Calculated properties

With DFT-PBE, we obtain for CuAu-ordered GaAs<sub>0.5</sub>P<sub>0.5</sub> (remark: doubtful) a static k value of 15.2.
With DFT-PBEsol, we obtain for cristobalite-type BAsO4 (I-4) (+3% biaxial strain in the (110) plane, other dimensions held) a static k value of 5.8.
With r²SCAN+D3(BJ), we obtain for cubic LiCuS (lithium copper sulfide) (F-43m) (external pressure of 8 GPa) a static k value of 8.7.
With DFT-PBEsol, we obtain for alpha-NaH<sub>2</sub>N a static k value of 5.6.